Simulation summary

Al2BiSe4 (P4/nnc, No. 126), using the Ga2BiSe4 cell parameters
functional: DFT-LDA
directional harmonic mean hole mass ⟨1/m_h*⟩⁻¹: 0.683 m₀

FeI2, sheet
functional: DFT-LDA
work function Φ: 5.07 eV

Au2PbP2 (Cmcm, No. 63)
functional: DFT (PBE)
DOS within ~0.2 eV of E_F: 0.326 states/eV per atom

Hf4PdCd (C2/m, No. 12), -1% uniaxial deformation along [010]
functional: SevenNet-l3i5 (machine-learned potential)
strain energy: 0.294 meV/atom
uniaxial normal stress (compression negative): -0.441 GPa